Calculations on amorphous Hf41Si11N48 with one Hf atom replaced by Li (site average) with DFT-r2SCAN (remark: not checked against measurements; a learned potential made the glass; sites were chosen for an easy hop of the host's atom) yield an impurity–vacancy binding energy with a neighboring V_Hf (positive values mean attraction) of -0.69 eV, a ΔE‡ for the hop into a neighboring Hf vacancy of 0.21 eV and a vacancy-hop activation energy relative to Hf self-diffusion (migration barrier difference minus binding energy) of -1.11 eV.